First-principles data

Y2IrNi3As4 in P-4m2, neutral Ir interstitial, 30-atom cell, from the pure elements by DFT-PBEsol (remark: doubtful: a label or description may not fit the structure that was computed) → formation energy 2.18 eV
Mg3Cu8In in Cm, neutral Cu-on-Mg antisite (next to 12 Cu, 1 In and 3 Mg), 36-atom cell, from the pure elements by DFT-PBEsol → formation energy 0.96 eV
ordered Cd0.5Zn0.5Se in Pmn2_1, no. 31, V(Cd)^×, 32-atom cell, from the pure elements by DFT-PBEsol (remark: doubtful) → formation energy 3.06 eV
GaAl4BP6 in P1, neutral Al-on-P antisite (site 4 of 6), 24-atom cell, from the pure elements by PET-OMat-S+D3(BJ) (machine-learned potential) → formation energy 4.01 eV
La2RhAu3Zn4 in P-4m2, no. 115, Zn(Au)^× (4-fold site), 30-atom cell, from the pure elements by DFT-PBEsol → formation energy 0.48 eV
Rb5Hg19 in I4/m, no. 87, Hg(i)^×, 24-atom cell, Rb-rich by DFT-r2SCAN → formation energy 0.87 eV
Hf2CoAl3 in P6_3/mmc, no. 194, B(i)^×, 36-atom cell, from the pure elements by DFT-PBEsol → formation energy 0.45 eV
LiCa2NSe in P4/mmm, neutral Li-on-Ca antisite, 40-atom cell, from the pure elements by DFT-HSE06 (remark: doubtful: it includes the strain energy of another functional's geometry) → formation energy 2.43 eV
Nb5SiAs2 in C2/c, no. 15, V(Si)^×, 32-atom cell, from the pure elements by DFT-PBEsol (remark: doubtful: it relaxed to a cell whose proportions differ from the given one's by over 8%) → formation energy 3.14 eV
V3MnGa2C2 in P3m1, no. 156, Vac(C)^× (next to 6 V), 32-atom cell, from the pure elements by DFT-r2SCAN → formation energy 2.82 eV
Ti2AlC in R3m, no. 160, V(Al)^×, 64-atom cell, from the pure elements by DFT-PBEsol → formation energy 2.85 eV
Mg3Ir2RhIn3 in P-62m, no. 189, In(Ir)^×, 27-atom cell, from the pure elements by PET-OMat-S (machine-learned potential) → formation energy 0.40 eV
ordered Sn0.1Ge0.3Si0.6 in I-4m2, no. 119, V(Ge)^× (site 1 of 2), 30-atom cell, from the pure elements by PET-MAD-S 1.6 (machine-learned potential) → formation energy 3.89 eV
Sc2SiO5 (scandium monosilicate) in I4_1/amd, no. 141, V(Si)^×, 32-atom cell, from the pure elements by SevenNet-0 (machine-learned potential) (remark: doubtful) → formation energy 15.59 eV
Y2Zr2N3 in P-1, neutral Zr-on-Y antisite, 35-atom cell, from the pure elements by DFT (LDA) (remark: doubtful: it includes the strain energy of another functional's geometry) → formation energy 0.18 eV
Nb3MoRu2 in P4/mmm, no. 123, Ru(Nb)^× (14-fold site), 24-atom cell, from the pure elements by DFT-r2SCAN → formation energy 1.11 eV
PtNi6AgAl8 in Cmmm, no. 65, Ag(Ni)^× (site 3 of 3), 32-atom cell, from the pure elements by DFT-PBEsol → formation energy 1.51 eV
ordered Sn0.25Ge0.625Si0.125 in Cm, no. 8, V(Si)^×, 32-atom cell, from the pure elements by DFT-r2SCAN → formation energy 1.63 eV
Zn3Se2Te in C222, no. 21, V(Se)^× (site 1 of 3), 24-atom cell, from the pure elements by AM05 (remark: doubtful: it includes the strain energy of another functional's geometry) → formation energy 3.43 eV
BaCaCdSb2 in Cmc2_1, no. 36, V(Ba)^×, 30-atom cell, from the pure elements by DFT-HSE06 (remark: doubtful: it includes the strain energy of another functional's geometry) → formation energy 4.38 eV
Ti2PdN in R-3m, neutral Ti-on-Pd antisite, 28-atom cell, from the pure elements by DFT-r2SCAN → formation energy 0.68 eV
cubic Hf3N4 in I-43d, neutral N interstitial, 28-atom cell, N-rich by SCAN (remark: doubtful: it includes the strain energy of another functional's geometry) → formation energy 4.02 eV
Nb2Pd9Sb in P4/mmm, no. 123, Sb(Pd)^× (site 1 of 4), 24-atom cell, from the pure elements by r2SCAN+SOC (remark: doubtful: it includes the strain energy of another functional's geometry) → formation energy 2.09 eV
CuCrGeS4 in C2/m, no. 12, S(Ge)^×, 28-atom cell, from the pure elements by r2SCAN+rVV10 → formation energy 2.43 eV